Task: estimate the DFT (PBEsol) result for NaNbSe2 (space group No. 194).
Answer: wavenumber of the lowest-lying optical phonon at the Brillouin zone centre (negative if imaginary) 39.53 cm⁻¹

Q: What does DFT (PBEsol) give for ordered In0.5Ga0.5N (space group No. 156) (uniaxial strain ε = +1% along [0001])?
A: The strain energy E_s is 0.919 meV per atom and the uniaxial tensile stress (negative in compression) is 2.683 GPa.

Q: What does CHGNet 0.3.0 (machine-learned potential) give for ordered NaTa0.5Nb0.5O3 (space group No. 146) ((0001)-plane biaxial strain: +1%)?
A: The strain energy E_s is 1.394 meV per atom and the direction-averaged in-plane stress σ_ip (positive for tension) is 1.807 GPa.

Q: What does SevenNet-l3i5 (machine-learned potential) give for Mg2CdZnO4 (space group R3m)?
A: The wavenumber of the lowest-lying optical phonon at the Brillouin zone centre (negative if imaginary) is 90.62 cm⁻¹.

Q: What does MACE-MPA-0+D3(BJ) (machine-learned potential) give for MgScGaO4 (space group No. 160)?
A: The mean atomic volume is 11.4 Å^3/atom.

Task: estimate the r2SCAN meta-GGA result for RbKAu2 (space group Fm-3m) (at 4 GPa).
Answer: wavenumber of the lowest-lying optical phonon at the Brillouin zone centre (negative if imaginary) 49.40 cm⁻¹

Q: What does PET-OMat-S (machine-learned potential) give for Mg2BiSbN4 (space group No. 119) (remark: without LO-TO splitting)?
A: The ω_max(Γ) is 436 cm⁻¹.

Q: What does SevenNet-0 (machine-learned potential) give for InAlO3 (space group No. 155) (uniaxial strain ε = +1.5% along [0001])?
A: The mean atomic volume is 11.0 Å^3/atom.

Q: What does HSE06@PBE give for Cd2SSe (space group Pmn21)?
A: The calculated direct band gap is 1.445 eV.

Q: What does PBEsol+D3(BJ) give for LiInO2 (space group No. 65)?
A: The mean atomic volume is 12.9 Å^3/atom.

Q: What does DFT (PBE) give for alpha-Co (space group No. 194)?
A: The net magnetization is 1.57 Bohr magnetons per atom.
Experiment gives it a saturation moment per atom of 1.72 μB (bulk).

Q: What does SCAN give for NiSb2 (space group No. 58) ((001)-plane biaxial strain: +1.2%)?
A: The average DOS within approximately ±0.2 eV of the Fermi level is 0.429 states/eV per atom.